DFT-r2SCAN predicts that the (110) surface of LaNb2O6 in C2/m (14.7 Å film) (remark: doubtful: the reference from which the result counts may be unsound) has a surface energy per unit area of 0.70 J m-2.

DFT (LDA) predicts that the ordered Mg0.5Cd0.25Hg0.25Se (010) surface in Cm, monoclinic (10.7 Å thick layer) has an ionization energy of 6.03 eV.

DFT-PBEsol predicts that MnNi3Ga in C2/c, monoclinic has a shortest interatomic contact of 2.450 Å.

DFT-PBEsol gives Nb5Fe in P4/mmm a volume per atom of 16.3 Å³ per atom.